Calculated properties

We ran GW (G₀W₀@HSE06) on MgB2GeN4 in I-42m (-1.2% uniaxial strain along [100]) and found that its theoretical smallest direct gap is 4.891 eV.

When CsSbCl6 in R-3 is calculated with PBEsol+D3(BJ), the lowest optical phonon at the zone centre (negative if imaginary) is 51.72 cm⁻¹.